Simulation summary

Formula	Case	Method	Remark	ΔE_seg (bulk Ru substitutional reference, negative = exothermic segregation) [eV]
P impurity at the (11-22) symmetric tilt boundary with [1-100] tilt axis in hexagonal close-packed Ru	on the most open Ru site of the GB, 1 solute/0.95 nm²	r²SCAN	this method missed its lab check	-0.31